hydroxyl-terminated wurtzite ZnO(0001) with bridging OH at a surface density of 5.6 nm⁻², O atom (in C2H7O3Sn; bonded to C and Sn) of the adsorbed product of the step O-Sn(OMe)3* + H2O → O-Sn(OH)(OMe)2* + MeOH (earlier: Sn(OMe)4 monomer binds at O-H and loses OMe as MeOH), adsorbate coverage of 0.92 per nm² by PBEsol ΔSCF on r2SCAN+rVV10 geometries (remark: its lab check passed, but had no case like this; the slab has an unscreened polarization field; the slab's own field lowers the top's lines by roughly 0.2 eV against the substrate's; the product may have lower forms) → O 1s core ionization energy (relative to the vacuum level of the surface with no adsorbate, calibrated using one experimental peak) 534.30 eV, O 1s CLS relative to the substrate component 0.78 eV
hydroxylated (111) surface of bixbyite-type Y<sub>2</sub>O<sub>3</sub> with a bridging OH coverage of 3.1 nm⁻², O atom (in C2H3O2; bonded to C, and to 2 Y of the surface) of reacted acetic acid (split into C2H3O2 (on Y) and H (on O)), adsorbate coverage of 0.52 per nm² by PBEsol ΔSCF on r2SCAN+rVV10 geometries (remark: its lab check passed, but had no case like this; other products may be lower) → O 1s core ionization energy (relative to the vacuum level of the surface with no adsorbate, calibrated using one experimental peak) 535.92 eV, O 1s CLS relative to the substrate component 2.77 eV
bare α-Al2O3(0001), surface O atom (bonded to 5 Al; 2.2 Å below the adsorbate-free surface's top heavy atom; one of 2 alike) beside the adsorbed product of the step SiH3* → SiH2* + H* (earlier: SiH3(NiPr2) dissociates at its bond to NiPr2), coverage 0.73 per nm² by HSE06 ΔSCF on r2SCAN+rVV10 geometries (remark: its lab check passed, but had no case like this; the product may have lower forms) → O 1s core ionization energy (relative to the vacuum level of the surface with no adsorbate, calibrated using one experimental peak) 535.53 eV, O 1s CLS relative to the substrate component 0.30 eV
GaN(0001), with OH on three in four of the top Ga atoms and H2O on the rest, surface O atom (bonded to H and Ga; accepting an H bond from N, donating an H bond to O; level with the adsorbate-free surface's top heavy atom) beside reacted aniline (turned into C6H8N (with H from the slab, with no bond to the surface)), coverage 0.95 per nm² by PBEsol ΔSCF on r2SCAN+rVV10 geometries (remark: its lab check passed, but had no case like this; the slab has an unscreened polarization field; the surface is metastable, as it has a lower form; the slab's own field lowers the top's lines by roughly 0.2 eV against the substrate's; other products may be lower) → O 1s core ionization energy (relative to the vacuum level of the surface with no adsorbate, calibrated using one experimental peak) 535.98 eV
amorphous Si<sub>2</sub>N<sub>2</sub>O (NH<sub>2</sub>: 1.7 nm⁻², OH: 3.4 nm⁻², NH: 3.4 nm⁻²), O atom (bonded to C, and to Si of the surface; accepting an H bond from O) of intact adsorbed acetone, adsorbate coverage of 0.85 per nm² by PBEsol ΔSCF on r2SCAN+rVV10 geometries (remark: its lab check passed, but had no case like this; one small patch, and a learned potential made the glass; the surface is metastable, as it has a lower form) → O 1s core ionization energy (relative to the vacuum level of the surface with no adsorbate, calibrated using one experimental peak) 536.92 eV, O 1s CLS relative to the substrate component 0.57 eV
amine-functionalized monoclinic HfO<sub>2</sub>(001) bearing 3.8 bridging NH<sub>2</sub> and 3.8 bridging OH groups per square nanometer, O atom (bonded to C) of intact adsorbed CO2, adsorbate coverage of 0.95 per nm² by r2SCAN ΔSCF on r2SCAN+rVV10 geometries (remark: its lab check passed, but had no case like this; the surface is metastable, as it has a lower form; at best metastable, as a reacted form is lower) → O 1s core ionization energy (relative to the vacuum level of the surface with no adsorbate, calibrated using one experimental peak) 535.68 eV, O 1s CLS relative to the substrate component 0.97 eV, initial-state contribution to the O 1s core-level shift relative to the substrate peak -0.43 eV, O 1s final-state shift vs. the substrate line 1.40 eV
amorphous SiO<sub>2</sub> surface with Si-CH<sub>3</sub> species at an areal density of 4.1 nm⁻², surface O atom (bonded to 2 Si; 4.0 Å below the adsorbate-free surface's top heavy atom) beside reacted Hf(OiPr)4 (split into C9H21HfO3 (on O) and C3H7O (on Si)), adsorbate coverage of 0.34 per nm² by HSE06 ΔSCF on r2SCAN+rVV10 geometries (remark: its lab check passed, but had no case like this; one small patch, and a learned potential made the glass; other products may be lower) → O 1s core ionization energy (relative to the vacuum level of the surface with no adsorbate, calibrated using one experimental peak) 537.39 eV, O 1s CLS relative to the substrate component 0.11 eV
bare Cu(111), O atom (bonded to H and C, and to Cu of the surface) of intact adsorbed tBuOH, coverage 1.14 per nm² by RPBE ΔSCF on r2SCAN+rVV10 geometries (remark: its lab check passed, but had no case like this) → E<sub>B</sub>(O 1s) (E<sub>F</sub> = 0, calibrated to one experimental line) 532.68 eV
hydroxylated (111) surface of bixbyite-type In<sub>2</sub>O<sub>3</sub> with a bridging OH coverage of 3.4 nm⁻², surface O atom (bonded to 3 In; accepting an H bond from N; 0.5 Å below the adsorbate-free surface's top heavy atom) beside reacted Hf(NMe2)4 (turned into C8H25HfN4 (with H from the slab, on In and O)), adsorbate coverage of 0.56 per nm² by HSE06 ΔSCF on r2SCAN+rVV10 geometries (remark: its lab check passed, but had no case like this; other products may be lower) → O 1s core ionization energy (relative to the vacuum level of the surface with no adsorbate, calibrated using one experimental peak) 533.48 eV, O 1s CLS relative to the substrate component -0.35 eV
clean (111) surface of aluminum, O atom (in O3Ru; bonded to Ru) of reacted RuO4 (split into O3Ru (on Al) and O (on Al)), adsorbate coverage of 0.91 per nm² by PBEsol ΔSCF on r2SCAN+rVV10 geometries (remark: its lab check passed, but had no case like this; other products may be lower) → E<sub>B</sub>(O 1s) (E<sub>F</sub> = 0, calibrated to one experimental line) 529.66 eV
hydroxyl-terminated hexagonal La<sub>2</sub>O<sub>3</sub>(0001) with a surface OH density of 10.0 nm⁻², surface O atom (bonded to O and 3 La; 2.6 Å below the adsorbate-free surface's top heavy atom) beside reacted Cl2 (split into 2 × Cl (on La)), adsorbate coverage of 0.83 per nm² by HSE06 ΔSCF on r2SCAN+rVV10 geometries (remark: its lab check passed, but had no case like this; one of several forms of this termination; the surface is metastable, as it has a lower form; other products may be lower; a little less sure, as it converged slowly) → O 1s core ionization energy (relative to the vacuum level of the surface with no adsorbate, calibrated using one experimental peak) 534.90 eV
bare, unpassivated (101) surface of the anatase polymorph of TiO<sub>2</sub>, surface O atom (bonded to 2 Ti, and to Ta of the adsorbate; level with the adsorbate-free surface's top heavy atom; one of 2 alike) beside the adsorbed product of the step Ta(NMe2)5 → Ta(NMe2)4* + NMe2*, adsorbate coverage of 0.86 per nm² by r2SCAN ΔSCF on r2SCAN+rVV10 geometries (remark: its lab check passed, but had no case like this; the product may have lower forms) → O 1s core ionization energy (relative to the vacuum level of the surface with no adsorbate, calibrated using one experimental peak) 535.80 eV, O 1s CLS relative to the substrate component 0.22 eV, initial-state contribution to the O 1s core-level shift relative to the substrate peak 0.10 eV, O 1s final-state shift vs. the substrate line 0.12 eV